Simulation summary

MgZnO2 (Pmc21), Pt on Mg's site, an ordered alloy | DFT-HSE06 (remark: spin-orbit coupling matters here, and is left out; less sure for a partly filled d or f shell; the host's gap may be too narrow) | trap level E_t − E_v (2+/+): 1.31 eV | trap depth E_c − E_t (2+/+): 2.55 eV | trap level E_t − E_v (+/0): 2.13 eV | donor ionization energy (+/0): 1.73 eV | acceptor ionization energy (0/-): 2.89 eV | trap depth E_c − E_t (0/-): 0.98 eV
cubic Y2O3 (Ia-3), Al on Y's site next to N on O's site, in its lowest form at each charge | DFT-r2SCAN (remark: not checked against measurements) | acceptor ionization energy (0/-): 2.06 eV | pressure dependence of the (0/-1) level above E_V, d(E_T − E_V)/dP: 3 meV/GPa | pressure coefficient of the depth of the (0/-1) charge transition level below the conduction band edge: 25 meV/GPa
hafnium(IV) oxide (HfO2) (Pca21, no. 29), Mg replacing Hf neighboring Ti replacing Hf (Mg_Hf–Ti_Hf), ground-state structure at each charge state q | DFT-HSE06 (remark: the pair may not be bound; its two charges lie on unlike sites or axes; not checked against measurements) | trap level E_t − E_v (2-/3-): 4.20 eV | pressure dependence of the (-2/-3) level above E_V, d(E_T − E_V)/dP: 27 meV/GPa | pressure coefficient of the depth of the (-2/-3) charge transition level below the conduction band edge: -18 meV/GPa
indium gallium zinc oxide (InGaZnO4) (P2/m, no. 10), N replacing O neighboring a Zn antisite on the Ga site (N_O–Zn_Ga), ordered cation arrangement, at the O site with 2 Ga and 2 Zn nearest neighbours, mean distance 1.99 Å, net magnetization 2 μB in charge state 0 and 1 μB in charge state -1, metastable structure in charge state -1 | DFT-r2SCAN (remark: one charge is never the lowest (negative U); the pair isn't bound at some charges; this method missed its lab check) | acceptor ionization energy (0/-): 0.63 eV | trap depth E_c − E_t (0/-): 1.16 eV
A-lanthanum sesquioxide, Y replacing La neighboring a missing O atom (Y_La–V_O), ground-state structure at each charge state q | DD-r2SCAN (remark: not checked against measurements) | trap level E_t − E_v (+/0): 4.69 eV | pressure dependence of the (+1/0) level above E_V, d(E_T − E_V)/dP: 15 meV/GPa | pressure coefficient of the depth of the (+1/0) charge transition level below the conduction band edge: -12 meV/GPa
hafnium zirconate (HfZrO4) (Pc, no. 7), Sc replacing Hf neighboring a missing O atom (Sc_Hf–V_O), chemically ordered alloy, most stable configuration at every charge state | DD-r2SCAN (remark: its two charges lie on unlike sites or axes; not checked against measurements) | acceptor ionization energy (0/-): 4.70 eV | pressure dependence of the (0/-1) level above E_V, d(E_T − E_V)/dP: -5 meV/GPa | pressure coefficient of the depth of the (0/-1) charge transition level below the conduction band edge: 18 meV/GPa
β-trisilicon tetranitride, Si antisite on the N site neighboring a H interstitial defect (Si_N–H_i), on N bonded to 3 Si at 1.74 Å on average, magnetization 1 μB per cell at charge -1 and 0 μB per cell at charge -2, not the lowest-energy form at charge -1 | DFT-HSE06 (remark: one charge is never the lowest (negative U); the pair isn't bound at some charges) | trap level E_t − E_v (-/2-): 3.38 eV | trap depth E_c − E_t (-/2-): 2.39 eV
bixbyite In2O3 (Ia-3), Ir on In's site, on the In site with 6 O neighbours at a mean 2.18 Å, net spin 3 μB at charge +3 and 2 μB at charge +2 | HISS (remark: the host itself traps this carrier about as well; this method missed its lab check) | trap level E_t − E_v (3+/2+): 0.50 eV | trap depth E_c − E_t (3+/2+): 3.04 eV